First-principles data

1. AlMe3 adsorbed on bare Ru(0001), coverage 0.99 per nm², intact: r2SCAN+rVV10 (remark: at best metastable, as a reacted form is lower in r2SCAN+rVV10) minimum C-Ru distance between adsorbate C and surface Ru 2.34 Å, minimum Al-Ru distance between adsorbate Al and surface Ru 2.47 Å, largest change in Al-C bond length on adsorption 0.154 Å, largest change in C-H bond length on adsorption 0.029 Å
2. adsorbed CH3 on the Ru/Si-terminated (110) surface of CsCl-type RuSi: rev-vdW-DF2 nearest surface Ru distance from adsorbate C 2.20 Å, carbon–hydrogen bond length in the adsorbate 1.10 Å